DFT results

We ran LAK on Al8 Ir1 Ni2 Pt1 Ru4 (space group Fmm2) and found that its density of states within about 0.4 eV of the Fermi energy is 0.237 states/eV per atom.
When Nb1 S2 Se6 Sn3 (space group P2/m) (-1% uniaxial strain along [001]) is calculated with LDA, the density of states within about 0.4 eV of the Fermi energy is 0.284 states/eV per atom.
We ran GFN1-xTB (tight binding) on Nb1 Pt3 S3 Se5 (space group P3m1) (+1.5% uniaxial strain along [0001]) (remark: doubtful: this method may have relaxed the cell to another structure than the given one) and found that its density of states within about 0.4 eV of the Fermi energy is 0.819 states/eV per atom, its strain energy is 0.279 meV/atom and its stress along the uniaxial loading direction (positive for tension) is 0.221 GPa.
We ran PBEsol on CuCoSb2O7 (space group C2) (at 8 GPa) and found that its density of states within about 0.4 eV of the Fermi energy is 0.463 states/eV per atom, its degree of spin polarisation around EF is -36.60 % and its largest local spin magnetic moment μ_spin is 1.500 μ_B.
When V8O15 (space group P-1) (+0.75% uniaxial strain along [010]) is calculated with r²SCAN+D3(BJ), the density of states within about 0.4 eV of the Fermi energy is 0.400 states/eV per atom, the degree of spin polarisation around EF is 99.82 % and the largest local spin magnetic moment μ_spin is 1.209 μ_B.
We ran r²SCAN+D3(BJ)-ATM on Nb11Ta (space group Cmmm) (at 3 GPa) and found that its density of states within about 0.4 eV of the Fermi energy is 1.334 states/eV per atom.
We ran N12 on Pt₃AgAu intermetallic (space group P1) and found that its density of states within about 0.4 eV of the Fermi energy is 0.901 states/eV per atom.
When PbSn₂HgSe₄ (lead tin mercury selenide) (space group Cmmm) is calculated with r²SCAN (remark: doubtful), the density of states within about 0.4 eV of the Fermi energy is 0.182 states/eV per atom.
We ran r²SCAN on L10 NiFe (space group P4/mmm) (+1.5% uniaxial strain along [100]) (remark: not the ground state) and found that its density of states within about 0.4 eV of the Fermi energy is 0.841 states/eV per atom, its degree of spin polarisation around EF is 4.06 % and its largest local spin magnetic moment μ_spin is 2.961 μ_B. Experiment gives unstrained Fe0.5Ni0.5 (alloy, Fm-3m) an ordered moment of 2.54 μB (single crystal, for Fe, 300 K, disordered, neutron scattering).
We ran r²SCAN on Ba₆Mo₃O₁₄ (barium molybdenum oxide) (space group P3) and found that its density of states within about 0.4 eV of the Fermi energy is 0.383 states/eV per atom, its degree of spin polarisation around EF is 86.64 % and its largest local spin magnetic moment μ_spin is 0.672 μ_B.
We ran PBEsol on TiW intermetallic (space group P4₂/mmc) and found that its density of states within about 0.4 eV of the Fermi energy is 1.310 states/eV per atom and its energy relative to the Fd3̄m ordering is 4.955 meV/atom.
We ran rev-vdW-DF2 on Mo1 S5 Se3 W2 Zr1 (space group Pm) (+0.5% uniaxial strain along [100]) and found that its density of states within about 0.4 eV of the Fermi energy is 0.313 states/eV per atom, its strain energy is 0.235 meV/atom and its stress along the uniaxial loading direction (positive for tension) is 0.826 GPa.
When Ge1 O6 V2 (space group C2/m) (spins alternating (010) planes) is calculated with MS-B86bl, the density of states within about 0.4 eV of the Fermi energy is 0.315 states/eV per atom and the largest local spin magnetic moment μ_spin is 0.998 μ_B.
We ran GAM on PbVO2H (space group P4/mmm) and found that its density of states within about 0.4 eV of the Fermi energy is 0.510 states/eV per atom and its largest local spin magnetic moment μ_spin is 1.697 μ_B.
We ran optB86b-vdW on Pt₄AuNi₅ intermetallic (space group P4/mmm) (no spin) and found that its density of states within about 0.4 eV of the Fermi energy is 1.704 states/eV per atom.
When W2Ru2Cu3Ni (space group Pmmm) is calculated with HSE06, the density of states within about 0.4 eV of the Fermi energy is 0.512 states/eV per atom.